With transition-state theory on r2SCAN+rVV10, we obtain for the etch step (*O)2Si(CH3)2 + HF(g) + NH3(g) → (*O)SiF(CH3)2 + *OH + NH3(g) (HF breaking the Si-O back bond, with NH3 as the proton's relay) on a-SiO2 (4.1 Si-CH3/nm²) (site: Si, initial bonds: O 1.64 Å, O 1.65 Å, C 1.84 Å, C 1.85 Å, bond broken: 1.64 Å, cell area: 1.45 nm²) (remark: this method missed its lab check on barriers; may include the release of crowding strain; one patch of a glass that a learned potential made; one site of one small amorphous model) a log10 of the rate constant of crossing the barrier in s⁻¹ (from the adsorbed state, 25 °C) of -3.6, a log10 of the rate constant of crossing the barrier in s⁻¹ (from the adsorbed state, 250 °C) of 2.6 and a log10 of the rate constant of crossing the barrier in s⁻¹ (from the adsorbed state, 600 °C) of 5.8.